Calculated properties

Within ωB97M-V/SMD//B3LYP-D4, the SiH3-GeH3 + H2SO5 reaction in water (Si–Ge bond oxidation, cluster model of SiGe) (3 extra explicit H2O, preassociated etchant at 1 mol/L, concerted oxidation) (remark: this method missed its lab check) is found to have an electronic energy of the reactant complex relative to the separated reactants of -18.2 kJ/mol, an electronic energy of the transition state relative to the separated reactants (Si-O forms, Ge-O forms, Si-Ge breaks, O-O breaks and 2 H transfers) of 90.0 kJ/mol and an electronic energy of the product complex relative to the separated reactants of -474.2 kJ/mol.
the aqueous cleavage of the Si-B bond of SiH2(OH)-BH3⁻ (a cluster model of boron-doped silicon) by HF with H3O⁺ (microsolvated by 3 additional H2O, c(preassociated etchant) = 1 mol/L, direct path without an adduct) was studied in ωB97M-V/SMD//B3LYP-D4 (remark: this method missed its lab check), where its electronic energy of the reactant complex relative to the separated reactants equals -51.1 kJ/mol, its electronic energy of the first transition state relative to the separated reactants (H transfer) equals 0.3 kJ/mol, its electronic energy of the intermediate relative to the separated reactants (with the bond whole) equals -70.6 kJ/mol, its electronic energy of the second transition state relative to the separated reactants (Si-F forms, Si-B breaks and 2 H transfers) equals -59.5 kJ/mol and its electronic energy of the product complex relative to the separated reactants equals -165.1 kJ/mol.
the oxidation by aqueous H2O2 plus HF of the Si-Si back bond of Si(OH)-Si at a corner of an H-capped Si10 cluster ((111) model) (3 extra explicit H2O, preassociated etchant at 1 mol/L, multistep oxidation) was studied in ωB97M-V/SMD//B3LYP-D4 (remark: this method missed its lab check), where its electronic energy of the reactant complex relative to the separated reactants equals -33.3 kJ/mol, its electronic energy of the first transition state relative to the separated reactants (Si-O forms and 3 H transfers) equals 41.2 kJ/mol, its electronic energy of the intermediate relative to the separated reactants (adduct) equals 30.2 kJ/mol, its electronic energy of the second transition state relative to the separated reactants (Si-O forms, Si-Si breaks, O-O breaks and 3 H transfers) equals 55.8 kJ/mol and its electronic energy of the product complex relative to the separated reactants equals -541.3 kJ/mol.
Si–Si bond cleavage by water in the Si cluster model Si(OH)3-SiH(SiH3)2 in the aqueous phase (in neat water with 3 additional explicit waters, associative route) was studied in ωB97M-V/SMD//B3LYP-D4 (remark: this method missed its lab check), where its electronic energy of the reactant complex relative to the separated reactants equals -46.4 kJ/mol, its electronic energy of the first transition state relative to the separated reactants (Si-O forms) equals -1.3 kJ/mol, its electronic energy of the first intermediate relative to the separated reactants (adduct) equals -8.1 kJ/mol, its electronic energy of the second transition state relative to the separated reactants (Si-Si breaks and H transfer) equals 25.5 kJ/mol, its electronic energy of the second intermediate relative to the separated reactants (with the bond broken and a new group on the center) equals -4.0 kJ/mol and its electronic energy of the third transition state relative to the separated reactants (H transfer) equals 3.9 kJ/mol.
Within ωB97M-V/SMD//B3LYP-D4, H3PO4-induced splitting of Hf(OH)F2-OHf(OH)3 (HfO2 model cluster) at its Hf–O bond under aqueous conditions (pathway with the entering group first bound to the metal, at 1 M etchant with 3 more explicit waters) (remark: this method missed its lab check; includes the metal's uptake of water; the metal may hold too few waters; forms with a further bridge, which can be much lower, were left out) is found to have an electronic energy of the reactant complex relative to the separated reactants of -194.2 kJ/mol, an electronic energy of the first transition state relative to the separated reactants (Hf-O forms) of -178.9 kJ/mol, an electronic energy of the first intermediate relative to the separated reactants (with the bond whole and a new group other than water on the metal) of -248.0 kJ/mol, an electronic energy of the second transition state relative to the separated reactants (H transfer) of -213.0 kJ/mol, an electronic energy of the second intermediate relative to the separated reactants (with the bond whole and a new group other than water on the metal) of -209.7 kJ/mol and an electronic energy of the product complex relative to the separated reactants of -215.7 kJ/mol.
Within ωB97M-V/SMD//B3LYP-D4, the cleavage of the Ge–Ge bond in the Ge cluster model GeH2(GeH3)-GeH3 by aqueous OH⁻ (no explicit water beyond the model, etchant concentration 1 mol·L⁻¹, associative mechanism) (remark: this method missed its lab check; with so few waters the separated reactants lie too high, so the etchant seems too reactive) is found to have an electronic energy of the reactant complex relative to the separated reactants of -7.3 kJ/mol, an electronic energy of the first transition state relative to the separated reactants (Ge-O forms) of 15.0 kJ/mol, an electronic energy of the first intermediate relative to the separated reactants (adduct) of 10.8 kJ/mol, an electronic energy of the second transition state relative to the separated reactants (Ge-Ge breaks) of 40.7 kJ/mol, an electronic energy of the second intermediate relative to the separated reactants (with the bond broken and a new group on the center) of -3.2 kJ/mol and an electronic energy of the third transition state relative to the separated reactants (H transfer) of 53.8 kJ/mol.
Within ωB97M-V/SMD//B3LYP-D4, H3PO4-induced splitting of Si(OH)2F-OSi(OH)3 (SiO2 model cluster) at its Si–O bond under aqueous conditions (3 additional explicit H₂O, etchant at 1 mol L⁻¹, associative reaction path) (remark: this method missed its lab check) is found to have an electronic energy of the reactant complex relative to the separated reactants of -74.8 kJ/mol.
Within ωB97M-V/SMD//B3LYP-D4, the aqueous cleavage of the Ge-O bond of Ge(OH)3-OGe(OH)3 (a cluster model of GeO2) by HF2⁻ (4 further explicit waters, etchant at 1 mol/L, associative path) (remark: this method missed its lab check) is found to have an electronic energy of the reactant complex relative to the separated reactants of -75.2 kJ/mol, an electronic energy of the first transition state relative to the separated reactants (Ge-F forms) of -57.9 kJ/mol, an electronic energy of the first intermediate relative to the separated reactants (adduct) of -82.3 kJ/mol, an electronic energy of the second transition state relative to the separated reactants (H transfer) of -72.7 kJ/mol, an electronic energy of the second intermediate relative to the separated reactants (adduct) of -74.1 kJ/mol and an electronic energy of the third transition state relative to the separated reactants (Ge-O breaks) of -64.1 kJ/mol.
Within ωB97M-V/SMD//B3LYP-D4, water-induced Ge–Si bond scission in aqueous GeH2(SiH3)-SiH3 (a molecular model of SiGe) (microsolvated by 6 additional waters, in pure water, direct adduct-free channel) (remark: this method missed its lab check) is found to have an electronic energy of the reactant complex relative to the separated reactants of -24.0 kJ/mol, an electronic energy of the intermediate relative to the separated reactants (with the bond broken and a new group on the center) of 137.2 kJ/mol, an electronic energy of the second transition state relative to the separated reactants (2 H transfers) of 144.9 kJ/mol and an electronic energy of the product complex relative to the separated reactants of -10.6 kJ/mol.
H3PO4-induced splitting of Ga(OH)2(H2O)-PH2 (GaP model cluster) at its Ga–P bond under aqueous conditions (1 M etchant, no further explicit water, pathway beginning with the metal binding the incoming group) was studied in ωB97M-V/SMD//B3LYP-D4 (remark: this method missed its lab check; includes the metal's uptake of water; the metal may hold too few waters), where its electronic energy of the reactant complex relative to the separated reactants equals -92.7 kJ/mol, its electronic energy of the first transition state relative to the separated reactants (Ga-O forms and H transfer) equals -65.5 kJ/mol, its electronic energy of the first intermediate relative to the separated reactants (with the bond whole and a new group other than water on the metal) equals -108.1 kJ/mol, its electronic energy of the second transition state relative to the separated reactants (3 H transfers) equals -28.3 kJ/mol, its electronic energy of the second intermediate relative to the separated reactants (with the bond whole and a new group other than water on the metal) equals -82.8 kJ/mol and its electronic energy of the product complex relative to the separated reactants equals -75.4 kJ/mol.
Within ωB97M-V/SMD//B3LYP-D4, the Ge-N bond-breaking reaction in wet etching of an oxidized germanium nitride surface (modeled as the cluster GeF3-NHGe(OH)3) by aqueous H3PO4 (3 additional explicit H₂O, etchant at 1 mol L⁻¹, associative reaction path) (remark: this method missed its lab check) is found to have an electronic energy of the reactant complex relative to the separated reactants of -52.8 kJ/mol, an electronic energy of the first intermediate relative to the separated reactants (adduct) of -108.5 kJ/mol, an electronic energy of the second transition state relative to the separated reactants (H transfer) of -83.8 kJ/mol, an electronic energy of the second intermediate relative to the separated reactants (adduct) of -105.9 kJ/mol, an electronic energy of the third transition state relative to the separated reactants (Ge-O forms) of -105.6 kJ/mol and an electronic energy of the third intermediate relative to the separated reactants (adduct) of -169.8 kJ/mol.
Si–O bond cleavage in Si(CH2Cl)(CH3)2-OSiH3 (silylated oxide or low-k film cluster model) by HF2⁻ in aqueous solution (3 additional explicit H₂O, etchant at 1 mol L⁻¹, associative reaction path) was studied in ωB97M-V/SMD//B3LYP-D4 (remark: this method missed its lab check), where its electronic energy of the reactant complex relative to the separated reactants equals -23.2 kJ/mol, its electronic energy of the first transition state relative to the separated reactants (Si-F forms and 2 H transfers) equals 17.2 kJ/mol, its electronic energy of the intermediate relative to the separated reactants (adduct) equals 9.1 kJ/mol, its electronic energy of the second transition state relative to the separated reactants (Si-O breaks and H transfer) equals 10.6 kJ/mol and its electronic energy of the product complex relative to the separated reactants equals -28.1 kJ/mol.
the aqueous cleavage of the Si-O bond of Si(OSiH3)2(OH)-OH (a cluster model of SiO2) by HF with H3PO4 (3 further explicit waters, etchant at 1 mol/L, its parts already together, associative path) was studied in ωB97M-V/SMD//B3LYP-D4 (remark: this method missed its lab check), where its electronic energy of the reactant complex relative to the separated reactants equals -38.8 kJ/mol, its electronic energy of the first transition state relative to the separated reactants (Si-F forms and H transfer) equals -20.7 kJ/mol, its electronic energy of the first intermediate relative to the separated reactants (adduct) equals -42.6 kJ/mol, its electronic energy of the second transition state relative to the separated reactants (H transfer) equals -32.8 kJ/mol, its electronic energy of the second intermediate relative to the separated reactants (adduct) equals -39.2 kJ/mol and its electronic energy of the third transition state relative to the separated reactants (Si-O breaks) equals -31.6 kJ/mol.
HF-induced splitting of GeH(SiH3)2-OH (SiGe model cluster) at its Ge–O bond under aqueous conditions (3 additional explicit H₂O, etchant at 1 mol L⁻¹, associative reaction path) was studied in ωB97M-V/SMD//B3LYP-D4 (remark: this method missed its lab check), where its electronic energy of the reactant complex relative to the separated reactants equals -32.9 kJ/mol, its electronic energy of the first transition state relative to the separated reactants (Ge-F forms and 4 H transfers) equals 8.9 kJ/mol, its electronic energy of the intermediate relative to the separated reactants (adduct) equals -49.7 kJ/mol and its electronic energy of the product complex relative to the separated reactants equals -48.8 kJ/mol.
HF-induced splitting of Ga(OH)2(H2O)-AsH2 (GaAs model cluster) at its Ga–As bond under aqueous conditions (microsolvated with 1 extra explicit H₂O, c(etchant) = 1 mol L⁻¹, new group adds to the metal first) was studied in ωB97M-V/SMD//B3LYP-D4 (remark: this method missed its lab check; includes the metal's uptake of water; the metal may hold too few waters), where its electronic energy of the reactant complex relative to the separated reactants equals -51.8 kJ/mol, its electronic energy of the first transition state relative to the separated reactants (Ga-F forms and 2 H transfers) equals -17.4 kJ/mol, its electronic energy of the first intermediate relative to the separated reactants (with the bond whole and a new group other than water on the metal) equals -78.0 kJ/mol, its electronic energy of the second transition state relative to the separated reactants (3 H transfers) equals 9.7 kJ/mol, its electronic energy of the second intermediate relative to the separated reactants (with the bond whole and a new group other than water on the metal) equals -41.0 kJ/mol and its electronic energy of the third transition state relative to the separated reactants (Ga-As breaks) equals -46.7 kJ/mol.
the aqueous cleavage of the B-O bond of B(OH)F-OSi(OH)3 (a cluster model of borosilicate glass) by H3PO4 with H3O⁺ (3 further explicit waters, etchant at 1 mol/L, its parts already together, associative path) was studied in ωB97M-V/SMD//B3LYP-D4 (remark: this method missed its lab check), where its electronic energy of the reactant complex relative to the separated reactants equals -51.0 kJ/mol, its electronic energy of the first transition state relative to the separated reactants (B-O forms) equals -43.4 kJ/mol, its electronic energy of the intermediate relative to the separated reactants (adduct) equals -60.6 kJ/mol, its electronic energy of the second transition state relative to the separated reactants (B-O breaks and H transfer) equals -15.4 kJ/mol and its electronic energy of the product complex relative to the separated reactants equals -40.9 kJ/mol.
Within ωB97M-V/SMD//B3LYP-D4, Si-O acid hydrolysis of Si(OH)3-OH by H3O⁺(aq) (cluster-continuum, 1 added explicit waters, etchant at 1 M, addition–elimination via an adduct) (remark: this method missed its lab check; with so few waters the separated reactants lie too high, so the etchant seems too reactive) is found to have an electronic energy of the reactant complex relative to the separated reactants of -32.4 kJ/mol, an electronic energy of the first transition state relative to the separated reactants (Si-O forms and H transfer) of -0.1 kJ/mol, an electronic energy of the intermediate relative to the separated reactants (adduct) of -4.6 kJ/mol, an electronic energy of the second transition state relative to the separated reactants (Si-O breaks and H transfer) of 5.3 kJ/mol and an electronic energy of the product complex relative to the separated reactants of -32.0 kJ/mol.
the aqueous cleavage of the Si-C bond of SiF3-CH2OH (a cluster model of a low-k film, as made or after a plasma) by HF (3 additional explicit H₂O, etchant at 1 mol L⁻¹, associative reaction path) was studied in ωB97M-V/SMD//B3LYP-D4 (remark: this method missed its lab check), where its electronic energy of the reactant complex relative to the separated reactants equals -28.9 kJ/mol, its electronic energy of the first transition state relative to the separated reactants (Si-F forms and 2 H transfers) equals -23.1 kJ/mol, its electronic energy of the intermediate relative to the separated reactants (adduct) equals -71.5 kJ/mol, its electronic energy of the second transition state relative to the separated reactants (Si-O forms, Si-C breaks and 3 H transfers) equals 71.3 kJ/mol and its electronic energy of the product complex relative to the separated reactants equals -177.4 kJ/mol.
Within ωB97M-V/SMD//B3LYP-D4, the Si-Si bond-breaking attack of OH⁻(aq) on the SiH(SiH3)2-SiH3 cluster model of silicon (2 additional explicit H₂O, etchant at 1 mol L⁻¹, associative reaction path) (remark: this method missed its lab check) is found to have an electronic energy of the reactant complex relative to the separated reactants of -19.8 kJ/mol, an electronic energy of the first transition state relative to the separated reactants (Si-O forms) of -20.4 kJ/mol, an electronic energy of the first intermediate relative to the separated reactants (adduct) of -35.1 kJ/mol, an electronic energy of the second transition state relative to the separated reactants (Si-Si breaks) of -1.2 kJ/mol, an electronic energy of the second intermediate relative to the separated reactants (with the bond broken and a new group on the center) of -20.9 kJ/mol and an electronic energy of the third transition state relative to the separated reactants (H transfer) of -8.7 kJ/mol.
Within ωB97M-V/SMD//B3LYP-D4, Si-O bond breaking by H2F3⁻(aq) in SiO2 modeled as a Si(OSiH3)2(OH)-OH cluster (3 additional explicit H₂O, etchant at 1 mol L⁻¹, associative reaction path) (remark: this method missed its lab check) is found to have an electronic energy of the reactant complex relative to the separated reactants of -57.7 kJ/mol, an electronic energy of the first transition state relative to the separated reactants (Si-F forms and H transfer) of -27.1 kJ/mol, an electronic energy of the intermediate relative to the separated reactants (adduct) of -64.1 kJ/mol, an electronic energy of the second transition state relative to the separated reactants (Si-O breaks) of -51.9 kJ/mol and an electronic energy of the product complex relative to the separated reactants of -63.4 kJ/mol.
Within ωB97M-V/SMD//B3LYP-D4, aqueous-phase oxidation of the Si-Si bond of SiH3-SiH3 (Si cluster model) by Cl2 (3 additional explicit water molecules, 1 M etchant, single-step oxidation) (remark: this method missed its lab check) is found to have an electronic energy of the reactant complex relative to the separated reactants of -20.4 kJ/mol, an electronic energy of the transition state relative to the separated reactants (Si-O forms, Si-Cl forms, Si-Si breaks, Cl-Cl breaks and 2 H transfers) of 48.9 kJ/mol and an electronic energy of the product complex relative to the separated reactants of -420.1 kJ/mol.
Within ωB97M-V/SMD//B3LYP-D4, Si(OH)3–CH3 + OH⁻(aq) (Si–C cleavage, low-k SiCOH cluster model) (4 additional explicit H₂O, etchant at 1 mol L⁻¹, associative reaction path) (remark: this method missed its lab check) is found to have an electronic energy of the reactant complex relative to the separated reactants of -79.2 kJ/mol, an electronic energy of the first transition state relative to the separated reactants (Si-O forms) of -22.9 kJ/mol, an electronic energy of the intermediate relative to the separated reactants (adduct) of -49.3 kJ/mol, an electronic energy of the second transition state relative to the separated reactants (Si-C breaks and H transfer) of 56.1 kJ/mol and an electronic energy of the product complex relative to the separated reactants of -163.4 kJ/mol.
Within ωB97M-V/SMD//B3LYP-D4, acidic Si–O hydrolysis (cluster: Si(OSiH3)2(OH)-OH, model for: SiO2, etchant: aq. H3O⁺) (3 additional explicit H₂O, etchant at 1 mol L⁻¹, associative reaction path) (remark: this method missed its lab check; probably too high, as the hydronium must stay beside the bond) is found to have an electronic energy of the reactant complex relative to the separated reactants of -36.3 kJ/mol, an electronic energy of the first transition state relative to the separated reactants (Si-O forms) of 8.1 kJ/mol, an electronic energy of the intermediate relative to the separated reactants (adduct) of -2.7 kJ/mol, an electronic energy of the second transition state relative to the separated reactants (Si-O breaks) of 8.1 kJ/mol and an electronic energy of the product complex relative to the separated reactants of -39.3 kJ/mol.
Within ωB97M-V/SMD//B3LYP-D4, H3PO4-induced splitting of InF2(H2O)-NHIn(OH)2(H2O) (InN model cluster) at its In–N bond under aqueous conditions (pathway with the entering group first bound to the metal, at 1 M etchant with 3 more explicit waters) (remark: this method missed its lab check; includes the metal's uptake of water; the metal may hold too few waters; forms with a further bridge, which can be much lower, were left out) is found to have an electronic energy of the reactant complex relative to the separated reactants of -183.8 kJ/mol, an electronic energy of the first transition state relative to the separated reactants (In-O forms) of -162.9 kJ/mol, an electronic energy of the intermediate relative to the separated reactants (with the bond whole and a new group other than water on the metal) of -194.5 kJ/mol, an electronic energy of the second transition state relative to the separated reactants (In-N breaks and H transfer) of -121.4 kJ/mol and an electronic energy of the product complex relative to the separated reactants of -218.3 kJ/mol.
Within ωB97M-V/SMD//B3LYP-D4, the aqueous hydrolysis of the Si–H bond of Si(OSiH3)2(SiH3)–H with the help of NH3 (Si native oxide model cluster) (3 additional explicit H₂O, etchant at 1 mol L⁻¹, associative reaction path) (remark: this method missed its lab check) is found to have an electronic energy of the reactant complex relative to the separated reactants of -30.8 kJ/mol, an electronic energy of the first transition state relative to the separated reactants (Si-O forms and H transfer) of -17.0 kJ/mol, an electronic energy of the intermediate relative to the separated reactants (adduct) of -49.9 kJ/mol, an electronic energy of the second transition state relative to the separated reactants (Si-H breaks and H transfer) of 4.8 kJ/mol and an electronic energy of the product complex relative to the separated reactants of -117.9 kJ/mol.
Si–Si bond cleavage by water in the Si cluster model Si(SiH3)(OH)2-SiH3 in the aqueous phase (microsolvated by 2 additional waters, in pure water, direct adduct-free channel) was studied in ωB97M-V/SMD//B3LYP-D4 (remark: this method missed its lab check), where its electronic energy of the reactant complex relative to the separated reactants equals -42.9 kJ/mol, its electronic energy of the first transition state relative to the separated reactants (Si-O forms and Si-Si breaks) equals 55.3 kJ/mol, its electronic energy of the intermediate relative to the separated reactants (with the bond broken and a new group on the center) equals 49.6 kJ/mol, its electronic energy of the second transition state relative to the separated reactants (H transfer) equals 58.2 kJ/mol and its electronic energy of the product complex relative to the separated reactants equals -144.7 kJ/mol.
the cleavage of the Ti-O bond in Ti(OSiH3)2(OH)-OSiH3 (a model cluster for Ti silicate) by aqueous H3PO4 (pathway with the entering group first bound to the metal, at 1 M etchant with 3 more explicit waters) was studied in ωB97M-V/SMD//B3LYP-D4 (remark: this method missed its lab check; includes the metal's uptake of water; the metal may hold too few waters; forms with a further bridge, which can be much lower, were left out), where its electronic energy of the reactant complex relative to the separated reactants equals -96.2 kJ/mol, its electronic energy of the first transition state relative to the separated reactants (Ti-O forms) equals -46.6 kJ/mol, its electronic energy of the first intermediate relative to the separated reactants (with the bond whole and a new group other than water on the metal) equals -116.7 kJ/mol, its electronic energy of the second transition state relative to the separated reactants (H transfer) equals -83.1 kJ/mol, its electronic energy of the second intermediate relative to the separated reactants (with the bond whole and a new group other than water on the metal) equals -92.7 kJ/mol and its electronic energy of the product complex relative to the separated reactants equals -90.8 kJ/mol.
Within ωB97M-V/SMD//B3LYP-D4, the aqueous cleavage of the Ge-Ge bond of GeH3-GeH3 (a cluster model of germanium) by HF2⁻ with NH4⁺ (3 further explicit waters, etchant at 1 mol/L, its parts already together, direct path with no adduct) (remark: this method missed its lab check) is found to have an electronic energy of the reactant complex relative to the separated reactants of -15.5 kJ/mol, an electronic energy of the transition state relative to the separated reactants (Ge-F forms, Ge-Ge breaks and H transfer) of 110.4 kJ/mol and an electronic energy of the product complex relative to the separated reactants of -18.4 kJ/mol.
aqueous-phase oxidation by the ClO⁻ anion of the Si–H bond in SiGe modeled as a Si(GeH3)3–H cluster (stepwise oxidative pathway, 1 M etchant, 3 added explicit waters) was studied in ωB97M-V/SMD//B3LYP-D4 (remark: this method missed its lab check), where its electronic energy of the reactant complex relative to the separated reactants equals -29.0 kJ/mol, its electronic energy of the first transition state relative to the separated reactants (Si-O forms) equals -20.0 kJ/mol, its electronic energy of the intermediate relative to the separated reactants (adduct) equals -21.5 kJ/mol, its electronic energy of the second transition state relative to the separated reactants (H-O forms, Si-H breaks and O-Cl breaks) equals 41.3 kJ/mol and its electronic energy of the product complex relative to the separated reactants equals -439.8 kJ/mol.
Within ωB97M-V/SMD//B3LYP-D4, the aqueous cleavage of the Si-O bond of Si(OH)3-OTi(OH)3 (a cluster model of a silicate of Ti) by acid hydrolysis with H3O⁺ (3 further explicit waters, etchant at 1 mol/L, associative path) (remark: this method missed its lab check; includes the metal's uptake of water; the metal may hold too few waters; forms with a further bridge, which can be much lower, were left out) is found to have an electronic energy of the reactant complex relative to the separated reactants of -97.6 kJ/mol, an electronic energy of the first transition state relative to the separated reactants (Si-O forms and H transfer) of -42.5 kJ/mol, an electronic energy of the intermediate relative to the separated reactants (adduct) of -62.9 kJ/mol, an electronic energy of the second transition state relative to the separated reactants (Si-O breaks) of -48.0 kJ/mol and an electronic energy of the product complex relative to the separated reactants of -70.9 kJ/mol.
the cleavage of the Zr–O bond of the zirconium silicate cluster model ZrF3-OSi(OH)3 by OH⁻ in water (extra explicit H2O: 3, etchant: 1 mol/L, reaction type: hydrolysis) was studied in ωB97M-V/SMD//B3LYP-D4 (remark: this method missed its lab check; includes the metal's uptake of water; the metal may hold too few waters; forms with a further bridge, which can be much lower, were left out), where its electronic energy of the reactant complex relative to the separated reactants equals -212.8 kJ/mol, its electronic energy of the transition state relative to the separated reactants (Zr-O breaks) equals -158.0 kJ/mol and its electronic energy of the product complex relative to the separated reactants equals -185.7 kJ/mol.
the aqueous cleavage of the Si-C bond of SiF3-CH2SiH3 (a cluster model of SiC or SiCO) by HF with H3O⁺ (associative route in 1 M pre-associated etchant with 3 extra explicit solvent waters) was studied in ωB97M-V/SMD//B3LYP-D4 (remark: this method missed its lab check), where its electronic energy of the reactant complex relative to the separated reactants equals -23.4 kJ/mol, its electronic energy of the first transition state relative to the separated reactants (Si-F forms and H transfer) equals -18.9 kJ/mol, its electronic energy of the intermediate relative to the separated reactants (adduct) equals -29.4 kJ/mol, its electronic energy of the second transition state relative to the separated reactants (Si-C breaks and H transfer) equals 90.8 kJ/mol and its electronic energy of the product complex relative to the separated reactants equals -111.4 kJ/mol.